DFT results

compound & space group & system & theory & remark & result \\
\hline
Sr2Co(PO4)2 & P21/c & (010) surface, ending in Sr over O & r2SCAN+U & - & energy of filled surface states above the top of the valence band 0.17 eV; isotropic surface stress f (tensile positive) 0.4 N/m \\
C12H12Dy2N2O16 & P-1 & (10-1) surface, terminated by H (out of HO) over H (out of DyH), half a layer of O, H, O, half a layer of O, Dy (out of DyH), 2 C, O (out of HO) and H & r2SCAN+rVV10 & 4f levels left out & energy of filled surface states above the top of the valence band 0.91 eV; isotropic surface stress f (tensile positive) 0.3 N/m \\
scandium orthovanadate & Cmcm & (112) surface, terminated by O over O, O and VO & r2SCAN & - & energy of filled surface states above the top of the valence band 0.65 eV; isotropic surface stress f (tensile positive) 1.7 N/m \\
CaScO(BO3) & Pnma & (110) surface, ending in half a plane of O over B & r2SCAN & - & energy of filled surface states above the top of the valence band 0.20 eV; energy of the lowest unoccupied surface state below the CBM 0.25 eV; isotropic surface stress f (tensile positive) 0.8 N/m \\
ZnBa2F6 & I4/mmm & (103) surface, terminated by half a layer of F over F and F & r2SCAN & - & energy of filled surface states above the top of the valence band 0.29 eV; energy of the lowest unoccupied surface state below the CBM 0.46 eV; isotropic surface stress f (tensile positive) 0.4 N/m \\
orthorhombic CrVO4 & Cmcm & (010) surface, ending in half a plane of Cr over 2 O & r2SCAN+U & - & energy of filled surface states above the top of the valence band 0.59 eV; energy of the lowest unoccupied surface state below the CBM 0.32 eV; isotropic surface stress f (tensile positive) -0.6 N/m \\
Ni3V2O8 & Cmce & (010) surface, ending in half a plane of NiO2 over NiVO2 & r2SCAN+U & - & energy of filled surface states above the top of the valence band 0.37 eV; energy of the lowest unoccupied surface state below the CBM 0.14 eV; isotropic surface stress f (tensile positive) 1.0 N/m \\
NiMg2O3 & C2/m & (111) surface, terminated by MgNiO2 over Mg2O2 & r2SCAN+U & - & energy of filled surface states above the top of the valence band 0.15 eV; energy of the lowest unoccupied surface state below the CBM 0.98 eV; isotropic surface stress f (tensile positive) 1.7 N/m \\
titanium oxide sulfate & Pnma & (101) surface, terminated by O over 2 O and S & r2SCAN & - & energy of filled surface states above the top of the valence band 0.80 eV; energy of the lowest unoccupied surface state below the CBM 0.13 eV; isotropic surface stress f (tensile positive) 1.8 N/m \\
MnBaRbO4 & Pnma & (210) surface, terminated by O over O & r2SCAN+U & - & energy of filled surface states above the top of the valence band 0.31 eV; isotropic surface stress f (tensile positive) 0.2 N/m \\
AuCuF4 & P-1 & (011) surface, terminated by half a layer of Cu over F & r2SCAN & - & energy of filled surface states above the top of the valence band 0.52 eV; energy of the lowest unoccupied surface state below the CBM 0.12 eV; isotropic surface stress f (tensile positive) 0.3 N/m \\
Nd3Si2S8Br & C2/c & (001) surface, terminated by Si over S & r2SCAN & 4f levels left out & energy of filled surface states above the top of the valence band 0.13 eV; energy of the lowest unoccupied surface state below the CBM 0.18 eV; isotropic surface stress f (tensile positive) 0.9 N/m \\
γ-dinickel orthosilicate & - & (100) surface, terminated by half a layer of Ni2O4 over Si, Ni2O4, Si, Ni2O4, Si, Ni2O4 and Si & r2SCAN+U & - & energy of filled surface states above the top of the valence band 0.60 eV; energy of the lowest unoccupied surface state below the CBM 0.77 eV; isotropic surface stress f (tensile positive) -0.5 N/m \\
MoVFeO7 & P-1 & (101) surface, terminated by O (out of FeO2) over Mo, 2 O, O, FeO (out of FeO2) and 2 O & r2SCAN+U & - & energy of filled surface states above the top of the valence band 0.57 eV; isotropic surface stress f (tensile positive) 0.8 N/m \\
CuNdSrS3 & Pnma & (100) surface, terminated by S over Nd and S & r2SCAN & 4f levels left out & energy of filled surface states above the top of the valence band 0.31 eV; isotropic surface stress f (tensile positive) -0.1 N/m \\
Sr2CoB2O6 & C2/m & (11-2) surface, terminated by O over O and Sr & r2SCAN+U & - & energy of filled surface states above the top of the valence band 0.13 eV; isotropic surface stress f (tensile positive) 0.8 N/m \\
Sr3(BO3)As & P63/mmc & (0001) surface, ending in half a plane of As over Sr & r2SCAN & - & energy of filled surface states above the top of the valence band 1.45 eV; energy of the lowest unoccupied surface state below the CBM 0.89 eV; isotropic surface stress f (tensile positive) -0.4 N/m \\
NiLaB3O7 & Cmme & (221) surface, terminated by 2 O over B & r2SCAN+U & - & energy of filled surface states above the top of the valence band 0.31 eV; energy of the lowest unoccupied surface state below the CBM 0.60 eV; isotropic surface stress f (tensile positive) 1.2 N/m \\
MoCaF6 & R-3 & (0001) surface, terminated by half a layer of Ca over 3 F & r2SCAN+U & - & energy of filled surface states above the top of the valence band 0.68 eV; isotropic surface stress f (tensile positive) -0.2 N/m \\
RhAsS & Pca21 & (100) surface, terminated by AsS over 2 Rh & r2SCAN & - & energy of filled surface states above the top of the valence band 0.57 eV; energy of the lowest unoccupied surface state below the CBM 0.47 eV; isotropic surface stress f (tensile positive) -0.2 N/m \\
AgLaBaTe3 & Cmcm & (010) surface, terminated by Ba over 2 Te & r2SCAN+rVV10 & - & energy of filled surface states above the top of the valence band 0.12 eV; isotropic surface stress f (tensile positive) -0.5 N/m \\
calcium dioxide & Pna21 & (110) surface, terminated by O over O and CaO & r2SCAN & - & energy of filled surface states above the top of the valence band 0.47 eV; energy of the lowest unoccupied surface state below the CBM 0.22 eV; isotropic surface stress f (tensile positive) 0.4 N/m \\
FeCaBaF7 & P2/c & (010) surface, terminated by half a layer of F over 2 F & r2SCAN+U & - & energy of filled surface states above the top of the valence band 0.30 eV; energy of the lowest unoccupied surface state below the CBM 0.18 eV; isotropic surface stress f (tensile positive) 0.5 N/m \\
OsSm2LiO6 & P21/c & (010) surface, terminated by O over O & r2SCAN & 4f levels left out & energy of filled surface states above the top of the valence band 0.50 eV; isotropic surface stress f (tensile positive) 0.1 N/m \\